Calculated properties

DFT (PBEsol) predicts that a (11-20) slab of Sn2CuPd (space group P-3m1, trigonal) (thickness t = 6.1 Å) has a density of states within about 0.2 eV of the Fermi level of 0.425 states/eV per atom.